With ωB97M(2) with measured sublimation enthalpies, we obtain for the Mo(PF3)6/NH3 process for Mo, Mo(PF3)6(g) + 12 NH3(g) → Mo(s) + 6 N2(g) + 6 PH3(g) + 18 HF(g) (remark: the same calculation in ωB97M-V missed its lab check) a 298 K reaction enthalpy of 17.62 eV.
Calculations on the reaction Ir(EtCp)(cod)(g) + 2 chd(g) → Ir(s) + cyclo[C(CHCH3)CHCHCHCH](g) + 10/3 C6H6(g) + 9/2 H2(g) (chd: 1,3-cyclohexadiene, cod: 1,5-cyclooctadiene) with ωB97M-V with measured sublimation enthalpies (remark: this method missed its lab check) yield a 298 K reaction enthalpy of 1.05 eV.
Calculations on the reaction Ru(CH2CHCHCH2)(PhEt)(g) + 11/2 O2(g) → Ru(s) + PhEt(g) + 4 CO2(g) + 3 H2O(g) (PhEt: ethylbenzene) with CCSD(T) with measured sublimation enthalpies yield a 298 K reaction enthalpy of -25.73 eV.
Calculations on the reaction Rh(acac)(CO)2(g) + 3/2 N2H4(g) → Rh(s) + 3 HCN(g) + 4 CO(g) + 5 H2(g) (acac: acetylacetonate) with ωB97M-V with measured sublimation enthalpies (remark: this method missed its lab check) yield a 298 K reaction enthalpy of 4.88 eV.